Computed values

PBEsol on HSE06 geometries gives the Hf_Ga-O_i complex in β-Ga2O3 (q = 0, S = 1/2, 6-fold coordinated Ga site with a mean O–Ga distance of 2.00 Å, approximate C1 symmetry) (remark: this charge is never the stable one) a spin population summed over all Ga atoms of -0.01 electrons, a spin population summed over all Hf atoms of -0.01 electrons and a spin population summed over all O atoms of 1.02 electrons.

PBEsol on HSE06 geometries predicts that the Mn_Ga-v_Ga complex in GaN (q = +2, S = 5/2, approximate Cs symmetry) (remark: a state with opposed spins is lower; the ground state is unsure; not a gapped ground state in this method) has a spin population summed over all Ga atoms of 0.14 electrons, a spin population summed over all Mn atoms of 1.77 electrons and a spin population summed over all N atoms of 3.09 electrons.

DD-PBE0 on HSE06 geometries gives Ga on Hf's site next to interstitial H in HfZrO4 in Pc (polar orthorhombic phase, Hf and Zr in alternate (001) planes, charge -1, spin 1/2, about C1 symmetry) (remark: this charge is never the stable one) a spin population summed over all Ga atoms of 0.31 electrons, a spin population summed over all H atoms of 0.23 electrons, a spin population summed over all Hf atoms of 0.03 electrons, a spin population summed over all O atoms of 0.39 electrons and a spin population summed over all Zr atoms of 0.05 electrons.

r²SCAN on HSE06 geometries gives the O_P-Te_P complex in GaP (q = +1, S = 1/2, approximately C1 symmetry) (remark: this charge is never the stable one) a spin population summed over all Ga atoms of 0.59 electrons, a spin population summed over all O atoms of 0.10 electrons, a spin population summed over all P atoms of 0.30 electrons and a spin population summed over all Te atoms of 0.01 electrons.